Calculated properties

tetragonal YAg8 (I4/mmm) by PET-MAD-S 1.6 (machine-learned potential) → lowest zone-centre optic mode frequency (negative when imaginary) 64.29 cm-1
L12 Pt3In (Pm-3m) by HISS → calculated electronic band gap 0.00 eV [experiment: band gap = 0 eV (Cu3Au type, a metal, no gap)]
Ag8Ga (I4/mmm) by r²SCAN → N(E) within ~0.4 eV of EF 0.262 states/eV per atom
orthorhombic Sc2GaAl2N5 (Imm2), neutral Ga vacancy, 50-site supercell, all Δμ = 0 relative to the elemental phases by HSE → defect formation enthalpy ΔHf 7.54 eV
monoclinic Ba5CaO6 (C2/m) by MACE-MPA-0 (machine-learned potential) → V/N 20.5 Å^3/atom
CaIn2PbBr6 (R3), neutral Br vacancy (site 1 of 2), 30-atom cell by r²SCAN → net spin magnetic moment per cell 1 μB, largest local spin magnetic moment μ_spin 0.221 μB
monoclinic Ge4SSe3 (P21), Sb-on-Se substitution (site 1 of 3), 1 out of 12 by PET-MAD-S 1.6 (machine-learned potential) (remark: doubtful: it includes the strain energy of another functional's geometry) → substitutional energy 1.53 eV
tetragonal ZrWCoSi2 (I-4m2) by vdW-DF-cx → N(E) within ~0.4 eV of EF 0.900 states/eV per atom, spin polarization near the Fermi level -16.42 %, largest local spin magnetic moment μ_spin 0.738 μB
rhombohedral Mg2LaZn2Sn2 (R-3m) by GGA-PBEsol → lowest zone-centre optic mode frequency (negative when imaginary) 37.28 cm-1
monoclinic YSc2Ga3N6 (C2/m), Al-on-Ga substitution (site 1 of 2), 1 out of 9 by GAM → calculated largest Eg near the Fermi energy 1.278 eV, calculated E_LUMO − E_HOMO 1.278 eV
L12 Fe3Pt (Pm-3m), Zn-on-Pt substitution, dopant: Zn, 25% by OFR2 → N(E) within ~0.4 eV of EF 0.965 states/eV per atom, spin polarization near the Fermi level -51.20 %, net spin magnetic moment per cell 32.4 μB, largest local spin magnetic moment μ_spin 2.638 μB
Hf3Ru4Al (Pmmm) by r²SCAN+SOC → N(E) within ~0.4 eV of EF 0.340 states/eV per atom
rock-salt manganese mononitride, Bi-on-Mn substitution, 1 out of 16 by SCAN+rVV10 (remark: not the ground state; doubtful: it includes the strain energy of another functional's geometry) → substitutional energy 5.69 eV
orthorhombic Ca4BiTe2Br (Cccm) by HSE (remark: doubtful) → me* 0.33 m_e
monoclinic MnTiVS4(010) slab (Cm), 4.9 Å thick film by PBEsol+DMFT → largest long-lived d-shell local moment in the paramagnetic state 2.753 μB, largest instantaneous d-shell magnetic moment 3.090 μB
orthorhombic Ge3Pb5 (Fmm2) by GGA-PBEsol → V/N 33.5 Å^3/atom
monoclinic Cd4AlZn7S12 (Cm), near pair by GGA-PBEsol (remark: doubtful: the reference from which the result counts may be unsound) → energy change ΔE on forming the pair from isolated defects 0.207 eV
rhombohedral niobium(IV) sulfide (R-3m), isolated sheet, 2 layers thick by rev-vdW-DF2 → N(E) within ~0.2 eV of EF 0.622 states/eV per atom
Y3CBi (P4/mbm) by OFR2 (remark: doubtful: it includes the strain energy of another functional's geometry) → formation energy from the elements -0.70 eV atom⁻¹
InRhF6 (R-3), Ir substituting for Rh, 1 in 4 by mBJ → calculated largest Eg near the Fermi energy 2.361 eV, calculated E_LUMO − E_HOMO 2.361 eV
monoclinic BaPd2SnSb(010) slab (P21/m), 4.7 Å thick film by PBEsol+DMFT → largest long-lived d-shell local moment in the paramagnetic state 0.020 μB, largest instantaneous d-shell magnetic moment 0.650 μB, ratio of the quasiparticle effective mass to the band mass 1.009
monoclinic Ti2Pd3 (C2/m), Mg-on-Pd substitution (next to 7 Pd and 5 Ti), 1 out of 18 by r²SCAN → N(E) within ~0.4 eV of EF 0.832 states/eV per atom
monoclinic Sn2Si3C2Ge3 (C2), Fe-on-Sn substitution, 1 out of 6 by HSE → calculated E_LUMO − E_HOMO 0.074 eV, net spin magnetic moment per cell 2 μB, largest local spin magnetic moment μ_spin 2.841 μB
Ag4Cu, (001)-oriented film, film thickness ca. 11 Å, Miller indices {103} in the underlying tetragonal lattice, Au substitution at the outermost Ag positions by DFT-LDA → work function φ 5.24 eV